With GGA-PBE, we obtain for beta-HgS in F-43m (at the lattice parameters of CdS) an isotropic shear modulus μ (Hill approximation) of 14.37 GPa, an aggregate Young's modulus Y (VRH) of 39.86 GPa, an elastic stiffness c11 of 68.78 GPa, an elastic stiffness c12 of 54.20 GPa, an elastic stiffness c44 of 22.57 GPa and a νH of 0.388. Experiment gives unstrained HgS (cubic, F-43m) a C12 of 62.2 GPa and a C44 of 26.4 GPa. Experiment gives unstrained HgS (β, F-43m) a C11 of 81.3 GPa (300 K).

Calculations on ordered Mg0.75Hg0.25F2 in C2/m with GGA-PBEsol yield an isotropic shear modulus μ (Hill approximation) of 33.82 GPa and an aggregate Young's modulus Y (VRH) of 89.70 GPa.

Calculations on HfNbCo2Si2 in Pmc2_1 with SevenNet-0 (machine-learned potential) yield an isotropic shear modulus μ (Hill approximation) of 55.07 GPa and an aggregate Young's modulus Y (VRH) of 151.5 GPa.

With EAM (force field), we obtain for Fe7Pt8Pd in Cmmm an isotropic shear modulus μ (Hill approximation) of 61.86 GPa, an aggregate Young's modulus Y (VRH) of 170.0 GPa, a νH of 0.374, a polycrystalline P-wave velocity of 4.340 km/s, a polycrystalline transverse sound velocity of 1.947 km/s and an elastic Debye temperature θD of 277.4 K.